Computed values

N on O's site in amorphous InGaZnO4 of low density (5.24 g/cm³), charge +1, as N bonded to an O, with O bonded to In at 2.11 Å, In at 2.27 Å, and N bonded to Ga at 1.86 Å, Ga at 1.87 Å / r2SCAN (remark: a learned potential made the glass) / r(O–N) 1.517 Å / highest local vibrational mode frequency of the defect (harmonic, frozen host) 826 cm^-1 / net Bader charge of that oxygen atom -0.89 e / net Bader charge of that nitrogen atom -0.91 e
O-site N in amorphous In-Zn mixed oxide ([In]:[Zn] = 5:1), charge +1, as N bonded to an O, with O bonded to Zn at 1.95 Å, In at 2.28 Å, and N bonded to In at 2.08 Å, In at 2.08 Å, In at 2.22 Å / r2SCAN (remark: a learned potential made the glass) / r(O–N) 1.543 Å / highest local vibrational mode frequency of the defect (harmonic, frozen host) 803 cm^-1 / net Bader charge of that oxygen atom -0.89 e / net Bader charge of that nitrogen atom -0.92 e
N on O's site in amorphous In-Zn oxide (In:Zn = 1:1), charge +1, as N bonded to an O, with O bonded to In at 2.21 Å, In at 2.23 Å, and N bonded to In at 2.14 Å, In at 2.32 Å, In at 2.37 Å / r2SCAN (remark: a learned potential made the glass) / r(O–N) 1.494 Å / highest local vibrational mode frequency of the defect (harmonic, frozen host) 765 cm^-1 / net Bader charge of that oxygen atom -0.87 e / net Bader charge of that nitrogen atom -0.83 e
substitutional N at the O site in a-InGaZnO with In:Ga:Zn = 1:2:1, charge +1, as N bonded to an O, with O bonded to Ga at 2.00 Å, Ga at 2.18 Å, In at 2.29 Å, and N bonded to Ga at 1.93 Å, Ga at 1.97 Å, Zn at 2.23 Å / r2SCAN (remark: a learned potential made the glass) / r(O–N) 1.554 Å / highest local vibrational mode frequency of the defect (harmonic, frozen host) 716 cm^-1 / net Bader charge of that oxygen atom -0.94 e / net Bader charge of that nitrogen atom -0.95 e
O-site N in amorphous In-Zn mixed oxide ([In]:[Zn] = 1:3), charge +1, as N bonded to an O, with O bonded to Zn at 1.90 Å, Zn at 2.09 Å, and N bonded to Zn at 1.99 Å, In at 2.17 Å, In at 2.24 Å / r2SCAN (remark: a learned potential made the glass; the holes would rather be in the valence band) / r(O–N) 1.533 Å / highest local vibrational mode frequency of the defect (harmonic, frozen host) 764 cm^-1 / net Bader charge of that oxygen atom -0.89 e / net Bader charge of that nitrogen atom -0.88 e
N on O's site in amorphous In-Ga-Zn oxide (In:Ga:Zn = 1:4:1), charge +1, as N bonded to an O, with O bonded to Ga at 1.84 Å, Ga at 2.34 Å, In at 2.57 Å, and N bonded to Ga at 1.90 Å, Ga at 2.12 Å, Ga at 2.16 Å / r2SCAN (remark: a learned potential made the glass) / r(O–N) 1.553 Å / highest local vibrational mode frequency of the defect (harmonic, frozen host) 747 cm^-1 / net Bader charge of that oxygen atom -0.91 e / net Bader charge of that nitrogen atom -0.92 e
O-site N in amorphous In-Ga mixed oxide ([In]:[Ga] = 2:1), charge +1, as N bonded to an O, with O bonded to In at 2.16 Å, In at 2.26 Å, In at 2.27 Å, and N bonded to Ga at 1.92 Å, In at 2.13 Å, In at 2.22 Å / r2SCAN (remark: a learned potential made the glass) / r(O–N) 1.584 Å / highest local vibrational mode frequency of the defect (harmonic, frozen host) 735 cm^-1 / net Bader charge of that oxygen atom -0.91 e / net Bader charge of that nitrogen atom -0.94 e
substitutional N at the O site in a-InGaZnO with In:Ga:Zn = 2:1:3, charge +1, as N bonded to an O, with O bonded to Zn at 1.96 Å, Zn at 2.06 Å, In at 2.41 Å, and N bonded to In at 2.16 Å, In at 2.28 Å, In at 2.36 Å / r2SCAN (remark: a learned potential made the glass) / r(O–N) 1.602 Å / highest local vibrational mode frequency of the defect (harmonic, frozen host) 673 cm^-1 / net Bader charge of that oxygen atom -0.93 e / net Bader charge of that nitrogen atom -0.91 e